First-principles data

| compound | symmetry | case | theory | remark | result | measured |
|---|---|---|---|---|---|---|
| SiSe2 | P-3m1 | +1.5% biaxial strain in the (0001) plane | LDA | - | hole effective mass mh* harmonically averaged over directions 0.772 m₀; ΔE vs. the undeformed cell 5.468 meV per atom; ⟨σ∥⟩ (tension positive) 2.794 GPa | - |
| AsSO | I4/mmm | - | rSCAN | doubtful: the gap is so narrow that the bands may be crossed or inverted | calculated lowest direct band-gap energy E_dir 0.597 eV | - |
| Zr₂CoNi₃Ge₃ | Amm2 | - | AM05 | - | calculated band gap 0.00 eV | - |
| Sc₄PSeS₂ | P2/m | - | r2SCAN | - | atomic volume 18.7 Å3/atom | - |
| KAuCl₄ | P2₁/c | under uniaxial strain of +2.4% in the [010] direction | r2SCAN | - | longest K bond length in the first coordination shell 3.552 angstrom | - |
| MoO₃ | Cc | - | r2SCAN | - | strong optical absorption onset E_onset at 10 μm⁻¹ 3.456 eV; reflectance R at λ = 589 nm 21.04 %; refractive index at 589 nm 2.695; optical constant k at λ = 589 nm 0.000; refractive index at 193 nm 1.070; optical constant k at λ = 193 nm 1.214 | MoO3 (Pnma): refractive index = 2.3 |
| Y2ScGaN4 | Cmmm | - | PBEsol | - | transverse sound velocity vt of the polycrystalline aggregate 4.261 km/s; Debye temperature from elastic constants 604.2 K | - |
| ZrMoSi₄C₆ | Pmm2 | - | MACE-MPA-0 (machine-learned potential) | - | E_f -0.08 eV atom⁻¹ | - |
| Zr₂PtNiGe₂ | R3m | - | r2SCAN | - | effective mass of electrons 1.33 m₀ | - |
| Sr₃Ga₃Ge₂TaO₁₄ | P321 | +3% equibiaxial strain in (0001), other strain components zero | PBEsol | - | effective mass of electrons 0.40 m₀ | - |
| Fe3Pd | P2/m | - | PBEsol | - | mean bond length between the Pd site and its 8 nearest neighbours 2.562 angstrom | - |
| TaV₃Pd₄ | Pmm2 | - | MS0 | - | density of states within about 0.2 eV of the Fermi energy 0.728 states/eV per atom | - |
| Mn2Zn3Al3 | Pmmm | - | r2SCAN | - | atomic volume 13.9 Å3/atom | - |
| K₂TiN₂ | P3̄m1 | - | PBEsol | - | density of states within about 0.2 eV of the Fermi energy 0.443 states/eV per atom; C11 144.4 GPa; C12 41.68 GPa; C13 3.06 GPa; C33 34.07 GPa; C44 -0.08 GPa | - |
| NaCaLuH₆ | P6̄ | +1.6% (112̄0) biaxial strain | HSE06 | - | out-of-plane strain ε⊥ for the (112̄0) orientation -0.813 % | - |
| Hf3AuCu2Zn3 | P-62m | - | MACE-MPA-0 (machine-learned potential) | doubtful: it relaxed to a cell whose proportions differ from the given one's by over 8% | E_f -0.26 eV atom⁻¹ | - |